Computed values

Crystal  Functional  E − E_start [eV]
Si: silicon with 1 B and 1 F added, and 3 Si removed, in charge state −1, structure 090cbe  Ours   (PBEsol)  -0.48
HfO2: monoclinic HfO2 with 1 N and 1 H added, structure 5d5b3f  Ours   (PBEsol)  -0.29
Al2O3: α-Al2O3 with 1 C and 1 H added, and 1 Al and 2 O removed, in charge state +2, structure d49d94  r2SCAN meta-GGA  -1.72
SiO2: α-quartz with 3 O added, in charge state −2, structure 4ad790  Ours   (PBEsol)  -0.48